Calculated properties

Within DFT-LDA, a Ti2Rh3(001) slab [I4/mmm] (14.9 Å slab) (remark: doubtful: it includes the strain energy of another functional's geometry) is found to have a surface energy γ of 2.0 J m-2. Within MACE-MPA-0 (machine-learned potential), a V2Sn(101) slab [I4/mmm] (12.1 Å slab) is found to have a surface energy γ of 1.7 J m-2. Within SG4, a Zn2ZrGe2(110) slab [Cmcm] (11.2 Å slab) (remark: doubtful: it includes the strain energy of another functional's geometry) is found to have a surface energy γ of 1.5 J m-2. Within GGA-PBEsol, a CaRh2Si2(100) slab [I4/mmm] (8.1 Å slab) is found to have a surface energy γ of 1.8 J m-2.